Simulation summary

Compound  System  Theory  Lowest of three vibrational eigenfrequencies with only the N atom free to move [1/cm]  Second lowest of the three N normal-mode frequencies in a rigid host [1/cm]  Frozen-host frequency of the hardest of the three vibrational modes of the nitrogen atom [1/cm]
subsurface interstitial N under the Al-terminated NiAl(100) surface  the most weakly bound atom of an adsorbed layer of 10.6 N atoms/nm² (7 per cell), with the others left on the surface, most stable site 2.15 to 4.3 Å deep  rev-vdW-DF2  456  477  539
atomic N on the Al-terminated Al3Ti(110) surface  the most weakly bound atom of an adsorbed layer of 5.7 N atoms/nm² (4 per cell), with the others left on the surface, most stable site  rev-vdW-DF2  386  516  585
N/Mo(100)  8 N* per cell, areal density 10.1 nm⁻², weakest-binding N at its minimum-energy site, other N* staying adsorbed  rev-vdW-DF2  296  398  509
atomic nitrogen incorporated interstitially just below the (10-10)-oriented Ru surface  least strongly bound atom of the N adlayer (4.3 nm⁻², 3 per cell), lowest-energy site at a depth of 2.15 to 4.3 Å, other adatoms remaining on the surface  rev-vdW-DF2  419  533  541
subsurface interstitial N under the Si/Ti-terminated TiSi(210) surface  axes b < c < a, the most weakly bound atom of an adsorbed layer of 5.1 N atoms/nm² (5 per cell), with the others left on the surface, most stable site up to 2.15 Å deep  rev-vdW-DF2  395  451  611
atomic N on the Si-terminated tetragonal WSi2(112) surface  4 N* per cell, areal density 4.8 nm⁻², weakest-binding N at its minimum-energy site, other N* staying adsorbed  rev-vdW-DF2  408  484  889